At the isotropic Eliashberg theory in r2SCAN level, Ti<sub>2</sub>InN MAX phase (spin-orbit: if heavy) shows a superconducting temperature by isotropic Eliashberg theory in r2SCAN, with any correction for spin-orbit coupling of 1.0 K.
At the full matrix elements in PBEsol, on HSE06's bands level, ordered Ge<sub>0.125</sub>Si<sub>0.875</sub>C [P-4m2, No. 115] (carriers: electrons) shows an electron mobility from full matrix elements of 2000 cm²/(V s).
According to DFT-r2SCAN, a (110) slab of purple plague (AuAl<sub>2</sub>) [Fm-3m, No. 225] has a surface energy of 1.33 J/m².
According to DFT-HSE06, dichromium pentoxide [C2/c, No. 15] has a computed band gap of 0.09 eV.